DFT results

compound  space group  functional  energy of formation [eV/atom]
Mo3Ag  Cmmm  r²SCAN  0.27